Simulation summary

trigonal BaV2CoO8 (space group P-3, no. 147)
functional: SevenNet-0 (machine-learned potential)
remark: doubtful: it relaxed to a cell whose proportions differ from the given one's by over 8%; without LO-TO splitting
highest Γ-point phonon frequency: 839 1/cm

trigonal CsMgTlCl6 (space group P312, no. 149)
functional: PBEsol
remark: without LO-TO splitting
highest Γ-point phonon frequency: 289 1/cm

Y6RuRh5 (space group Cmmm)
functional: PBEsol
remark: without LO-TO splitting
highest Γ-point phonon frequency: 226 1/cm

orthorhombic Ta3WMo8 (space group Immm, no. 71)
functional: PET-OMat-S (machine-learned potential)
remark: without LO-TO splitting
highest Γ-point phonon frequency: 267 1/cm

hexagonal MgZnGa (space group P-6m2, no. 187)
functional: PBEsol
remark: without LO-TO splitting
highest Γ-point phonon frequency: 211 1/cm

hexagonal Pd3Cu (space group P63/mmc, no. 194)
functional: PBEsol
remark: without LO-TO splitting
highest Γ-point phonon frequency: 247 1/cm

orthorhombic TiSnS3Se (space group Imm2, no. 44)
functional: PET-OMat-S (machine-learned potential)
remark: without LO-TO splitting
highest Γ-point phonon frequency: 333 1/cm

Sc6S5 (space group C2/m)
functional: PBEsol
remark: without LO-TO splitting
highest Γ-point phonon frequency: 379 1/cm

monoclinic Sc3AsTe3 (space group P21/m, no. 11)
functional: PBEsol
remark: without LO-TO splitting
highest Γ-point phonon frequency: 264 1/cm

orthorhombic Rh6Zn5B (space group Immm, no. 71)
functional: PET-OMat-S (machine-learned potential)
remark: without LO-TO splitting
highest Γ-point phonon frequency: 288 1/cm

RhPt4Al5 (space group P4/m)
functional: PBEsol
remark: without LO-TO splitting
highest Γ-point phonon frequency: 356 1/cm

monoclinic Hf2Pt3S7Se3 (space group Cm, no. 8)
functional: PET-OMat-S+D3(BJ) (machine-learned potential)
remark: without LO-TO splitting
highest Γ-point phonon frequency: 352 1/cm

W2MoVO8 (space group Cmmm)
functional: PET-OMat-S (machine-learned potential)
remark: doubtful: it relaxed to a cell whose proportions differ from the given one's by over 8%; without LO-TO splitting
highest Γ-point phonon frequency: 927 1/cm

trigonal MgSc2SnO6 (space group P-3m1, no. 164)
functional: PBEsol
remark: without LO-TO splitting
highest Γ-point phonon frequency: 790 1/cm

CaPdAs2 (space group Cmcm)
functional: PBEsol
remark: without LO-TO splitting
highest Γ-point phonon frequency: 238 1/cm

orthorhombic La3Zn2Sn2 (space group Immm, no. 71)
functional: MACE-MPA-0 (machine-learned potential)
remark: without LO-TO splitting
highest Γ-point phonon frequency: 206 1/cm

tetragonal Nb8Ir (space group I4/mmm, no. 139)
functional: PBEsol
remark: without LO-TO splitting
highest Γ-point phonon frequency: 235 1/cm

orthorhombic Co3NiCu3 (space group Imm2, no. 44)
functional: EAM (force field)
remark: without LO-TO splitting
highest Γ-point phonon frequency: 302 1/cm

tetragonal VPd (space group P4/mmm, no. 123)
functional: SevenNet-l3i5 (machine-learned potential)
remark: without LO-TO splitting
highest Γ-point phonon frequency: 212 1/cm

orthorhombic Rh2Ni3 (space group Immm, no. 71)
functional: PBEsol
remark: without LO-TO splitting
highest Γ-point phonon frequency: 261 1/cm

orthorhombic In2BiTe (space group Cmcm, no. 63)
functional: PET-OMat-S (machine-learned potential)
remark: without LO-TO splitting
highest Γ-point phonon frequency: 129 1/cm

Ba8Au2P (space group C2/m)
functional: MACE-MPA-0 (machine-learned potential)
remark: without LO-TO splitting
highest Γ-point phonon frequency: 190 1/cm

monoclinic FrCdI3 (space group C2/m, no. 12)
functional: PET-MAD-S 1.6 (machine-learned potential)
remark: without LO-TO splitting
highest Γ-point phonon frequency: 169 1/cm

orthorhombic Mo3CoNi2Si3 (space group Imm2, no. 44)
functional: PBEsol
remark: without LO-TO splitting
highest Γ-point phonon frequency: 363 1/cm